At the GGA-PBEsol level, tetragonal FeRh2S4 [I41/amd] shows a density of states within about 0.4 eV of the Fermi energy of 0.563 states/eV per atom. According to HISS, a two-dimensional (2D) nanosheet of orthorhombic Sn3ZnO4 [Amm2] (2 ML) (remark: doubtful) has an ionization potential (IP) of 4.77 eV. At the r²SCAN level, YLuNi2In4 [Amm2] shows a bulk modulus K of 92 GPa. At the GGA-PBEsol level, V_Mn^0 in cubic MnRhNiGa [F-43m] (32 atoms per supercell) shows a density of states within about 0.4 eV of the Fermi energy of 0.543 states/eV per atom, a spin polarization near E_F of -5.91 %, a net spin magnetic moment per cell of 30.49 μB and a largest atomic spin magnetic moment of 3.472 μB. According to r²SCAN, rhombohedral Hf2S3 [R-3] has an a-axis lattice constant of 6.193 angstrom, a c of 18.32 angstrom, a density of 7.421 g/cc, a mean nearest-neighbor separation of 2.561 angstrom and a minimum distance between any two atoms of 2.559 angstrom. According to GGA-PBEsol, the tetragonal YZrZn2(110) surface [P4/mmm] (7.2 Å thick film) has a surface energy of 1.40 J m-2. At the GGA-PBEsol level, V_Pd^0 (site 3 of 4) in tetragonal Nb2PtPd9 [P4/mmm] (24-atom cell, chemical potentials of the pure elements) shows a defect formation enthalpy ΔH_f of 2.25 eV. At the TPSS level, Zn_Al in cubic BaAgAlH6 [F-43m] (substituted fraction x = 1/4) (remark: doubtful: it includes the strain energy of another functional's geometry) shows an energy of substitution of 1.72 eV.